Within DFT-r2SCAN, Mg₂ZnO₃ in P3̄m1 is found to have a mass density of 4.75 g cm⁻³, a formation energy with respect to competing phases of 34 meV per atom and a cohesive energy of 4.73 eV/atom. Within r²SCAN+rVV10, BiSeO2 in P-1 is found to have a mass density of 7.36 g cm⁻³, a formation energy with respect to competing phases of 28 meV per atom and a cohesive energy of 3.78 eV/atom. Within r²SCAN+rVV10, Bi₂PdHfO₆ in P2₁/c is found to have a mass density of 9.49 g cm⁻³, a formation energy with respect to competing phases of 14 meV per atom and a cohesive energy of 5.28 eV/atom. ZrO(CO3) in P21/c was studied in DFT-r2SCAN, where its mass density equals 3.85 g cm⁻³, its formation energy with respect to competing phases equals 49 meV per atom and its cohesive energy equals 6.62 eV/atom. Within r²SCAN+rVV10, BiScO₂ in Pmmn is found to have a mass density of 6.41 g cm⁻³, a formation energy with respect to competing phases of 187 meV per atom, a cohesive energy of 5.65 eV/atom and a DOS at the Fermi level of 0.16 per eV per atom. Within DFT-r2SCAN, InTiN2 in P3 is found to have a mass density of 6.16 g cm⁻³, a formation energy with respect to competing phases of 69 meV per atom and a cohesive energy of 5.13 eV/atom. Within DFT-r2SCAN, ScRh3O6 in Pc is found to have a mass density of 7.19 g cm⁻³, a formation energy with respect to competing phases of 26 meV per atom and a cohesive energy of 5.35 eV/atom. BaCaSn₂Sb₄ in I4/mmm was studied in DFT-r2SCAN, where its mass density equals 6.06 g cm⁻³, its formation energy with respect to competing phases equals 224 meV per atom, its cohesive energy equals 3.01 eV/atom and its DOS at the Fermi level equals 0.39 per eV per atom. NdAlBi2 in P-1 was studied in r²SCAN+rVV10, where its mass density equals 8.78 g cm⁻³, its formation energy with respect to competing phases equals 43 meV per atom and its DOS at the Fermi level equals 0.33 per eV per atom. AuCrF₃ in C2/m was studied in r²SCAN+U, where its mass density equals 5.99 g cm⁻³, its formation energy with respect to competing phases equals 214 meV per atom and its DOS at the Fermi level equals 0.12 per eV per atom. WAsO₄ in P1 was studied in r²SCAN+rVV10, where its mass density equals 5.98 g cm⁻³, its formation energy with respect to competing phases equals 36 meV per atom and its cohesive energy equals 5.69 eV/atom. Within r²SCAN+rVV10, ScSbF₆ in P2₁ is found to have a mass density of 4.56 g cm⁻³, a formation energy with respect to competing phases of 55 meV per atom and a cohesive energy of 4.88 eV/atom. Sc₂NiCu in P4/mmm was studied in DFT-r2SCAN, where its mass density equals 5.42 g cm⁻³, its formation energy with respect to competing phases equals 3 meV per atom, its cohesive energy equals 4.52 eV/atom and its DOS at the Fermi level equals 0.73 per eV per atom. BaTi₂Bi₂ in I4/mmm was studied in DFT-r2SCAN, where its mass density equals 7.22 g cm⁻³, its formation energy with respect to competing phases equals 41 meV per atom, its cohesive energy equals 3.75 eV/atom and its DOS at the Fermi level equals 0.32 per eV per atom. NbMn₃Os₂ in R32 (spin-paired calculation) was studied in DFT-r2SCAN, where its mass density equals 13.47 g cm⁻³, its cohesive energy equals 5.02 eV/atom and its DOS at the Fermi level equals 1.069 per eV per atom. Within r²SCAN+rVV10, Mn₃SiBi₂ in P6̄m2 is found to have a mass density of 7.90 g cm⁻³, a formation energy with respect to competing phases of 213 meV per atom, a cohesive energy of 3.38 eV/atom and a DOS at the Fermi level of 0.62 per eV per atom. Within r²SCAN+rVV10, La₄CuP₄O in Cm is found to have a mass density of 5.42 g cm⁻³, a formation energy with respect to competing phases of 79 meV per atom, a cohesive energy of 5.63 eV/atom and a DOS at the Fermi level of 0.13 per eV per atom. Within DFT-r2SCAN, CaGa2GeN4 in Pc (no spin) is found to have a mass density of 5.08 g cm⁻³ and a cohesive energy of 4.50 eV/atom. Within r²SCAN+rVV10, Cu₂Se₃ in P1̄ is found to have a mass density of 5.57 g cm⁻³, a formation energy with respect to competing phases of 78 meV per atom, a cohesive energy of 3.36 eV/atom and a DOS at the Fermi level of 0.48 per eV per atom. CrAgAl₂ in P4mm was studied in DFT-r2SCAN, where its mass density equals 5.77 g cm⁻³, its formation energy with respect to competing phases equals 73 meV per atom, its cohesive energy equals 3.48 eV/atom and its DOS at the Fermi level equals 0.31 per eV per atom. BaMgVF₆ in P2₁/c was studied in r²SCAN+U, where its mass density equals 4.21 g cm⁻³ and its formation energy with respect to competing phases equals 22 meV per atom. ThFe₂SiC in Cmcm was studied in DFT-r2SCAN, where its mass density equals 8.57 g cm⁻³, its formation energy with respect to competing phases equals -34 meV per atom, its cohesive energy equals 5.94 eV/atom and its DOS at the Fermi level equals 0.14 per eV per atom. Within r²SCAN+U, GaV₂O₄ in Cm is found to have a mass density of 5.33 g cm⁻³ and a formation energy with respect to competing phases of -47 meV per atom. Nb₆Si₅ in Ibam (spin-paired calculation) was studied in DFT-r2SCAN, where its mass density equals 6.71 g cm⁻³, its cohesive energy equals 6.26 eV/atom and its DOS at the Fermi level equals 0.506 per eV per atom. BaZn₃ in R3̄m (spin-paired calculation) was studied in DFT-r2SCAN, where its mass density equals 5.67 g cm⁻³, its cohesive energy equals 1.84 eV/atom and its DOS at the Fermi level equals 0.56 per eV per atom. Mn₃FeIr₂ in P1 was studied in DFT-r2SCAN, where its mass density equals 12.24 g cm⁻³, its formation energy with respect to competing phases equals 78 meV per atom, its cohesive energy equals 5.05 eV/atom and its DOS at the Fermi level equals 0.60 per eV per atom. Fr₂Nd₂MgCdPo₆ in P3m1 was studied in r²SCAN+rVV10, where its mass density equals 6.99 g cm⁻³ and its formation energy with respect to competing phases equals 65 meV per atom. Bi2Sb2Po2Te in R-3m was studied in DFT-r2SCAN, where its mass density equals 8.08 g cm⁻³, its formation energy with respect to competing phases equals 3 meV per atom, its cohesive energy equals 2.46 eV/atom and its DOS at the Fermi level equals 0.01 per eV per atom. Within r²SCAN+rVV10, TlAsTe2 in R-3m is found to have a mass density of 7.33 g cm⁻³, a formation energy with respect to competing phases of 18 meV per atom and a cohesive energy of 2.73 eV/atom. Within DFT-r2SCAN, TiInC in P2₁/m is found to have a mass density of 6.21 g cm⁻³, a cohesive energy of 5.53 eV/atom and a DOS at the Fermi level of 0.23 per eV per atom. Within DFT-r2SCAN, ScW₂N₅ in C2/c is found to have a mass density of 8.01 g cm⁻³, a formation energy with respect to competing phases of 60 meV per atom and a cohesive energy of 6.33 eV/atom. Within DFT-r2SCAN, VFe4Co3Be16 in P-43m is found to have a mass density of 4.74 g cm⁻³, a formation energy with respect to competing phases of 16 meV per atom, a cohesive energy of 4.32 eV/atom and a DOS at the Fermi level of 0.36 per eV per atom.